Computed values

Crystal, Symmetry, System, Method, Remark, Result
anatase (titania), -, "point defect Mg_{Ti}, spin-polarized, total moment 1 μB at charge state +1 and 0 μB at charge state 0", HISS, the same atoms are lower as another defect; the host itself traps this carrier about as well; this method missed its lab check, (0/+) charge transition level above the VBM 1.43 eV; donor ionization energy (0/+) 3.04 eV
β-Ga2O3, C2/m, "In on Ga's site next to a vacancy of Ga, charge -1, spin 1, on the Ga site with 4 O at a mean 1.84 Å and the Ga site with 6 O at a mean 2.00 Å, about Cs symmetry, nucleus: O with 2 Ga at 1.98 Å, with the most spin", r2SCAN on HSE06 geometries, -, ¹⁷O quadrupolar coupling constant C_Q -13.7 MHz; spin density integrated over the atom's Voronoi cell 0.886 electrons
β-Si3N4(0001) with surface densities of 6.0 nm⁻² for NH2 and 6.0 nm⁻² for NH, -, "band of the antisymmetric N-H stretch of NH2 bonded to Si (one mode per cell) at the reacting site after the step Ru(dmbd)(CO)3 → Ru(dmbd)(CO)2* + CO (dmbd = 2,3-dimethylbutadiene), computational cell 1.5 nm² in area", rev-vdW-DF2, the product may have lower forms, avg. bond length (stretching bonds) 1.024 Å
clean (-111) surface of HfO2 in the monoclinic phase, -, "band of the skeletal bend at Si bonded to two C, N and O (mixed with the skeletal bend at Hf bonded to N and six O; the lower in wavenumber of 2 such; one mode per cell) at the reacting site after the step SiMe2(NMe2)2 → SiMe2(NMe2)* + NMe2*, computational cell 1.3 nm² in area", r2SCAN+rVV10, "such values missed their lab check in r2SCAN+rVV10; the product may have lower forms; less sure, as it couples to atoms that were held", harmonic frequency 372 1/cm; harmonic frequency ω of the deuterated analog (D for H) 346 1/cm